DFT results

crystal; system; functional; remark; result
germanium vacancy (V_Ge) in the vicinity of the Ge(001)-GeO₂ interface; 0.1 Å from interface 2 in a-GeO₂, coordinated by 1 Ge and 3 O; HISS; "one site in one model; a metastable level in HSE06; the defect moves or rebonds away from this site; the same calculation in HSE06 missed its lab check"; (-1/-2) charge transition level above the Ge VBM 0.68 eV
a Ge vacancy near the interface of pseudomorphic Ge on Si(001); 2.2 Å into the Ge from interface 1, at a site bonded to 4 Ge; HISS; "one site in one model; the same calculation in HSE06 missed its lab check"; "(0/-1) charge transition level above the Ge VBM 0.18 eV; (-1/-2) charge transition level above the Ge VBM 0.51 eV"
near-interface H interstitial in SiO₂/Ge(001); 1.0 Å from interface 2 in a-SiO₂, bonded to 1 O for q = +1 and to 1 O for q = -1; HISS; "one site in one model; the H stays a proton, with its electrons on the stack's own atoms; the same calculation in HSE06 missed its lab check"; (+1/0) charge transition level above the Ge VBM 0.57 eV